First-principles data

Task: estimate the LAK on r²SCAN geometries result for an O atom (bonded to 1 Ga and 2 Zn at 1.78 to 2.01 Å) in InGaZnO4 in a low-density amorphous state at 4.75 g/cm³ (defect-free, melt-quenched sample 6) (remark: such values missed their lab check; a learned potential made the glass).
Answer: ¹⁷O C_Q 4.44 MHz